Formula; Symmetry; System; Functional; Substitution energy [eV]
Al5NAs3Sb; P1; Bi substituting for Sb, 1 in 4; PBEsol; 0.60